{"compound": "orthorhombic Bi3InSe6", "space_group": "Cmc21, #36", "method": "r2SCAN+rVV10", "incompressibility [GPa]": 48}
{"compound": "orthorhombic Ti6Pd5Pt", "space_group": "Immm, #71", "method": "r2SCAN", "C44 [GPa]": 84.8, "C55 [GPa]": 110, "C66 [GPa]": 84.5}
{"compound": "monoclinic AgHgPuO5", "space_group": "C2/c, #15", "method": "r2SCAN", "magnitude of the Pu spin magnetic moment with spin-orbit coupling [μ_B]": 0.95}
{"compound": "alpha-TiPt", "method": "r2SCAN", "mean Bader atomic volume of titanium [Å³]": 9.6, "mean Bader atomic volume of platinum [Å³]": 21.3}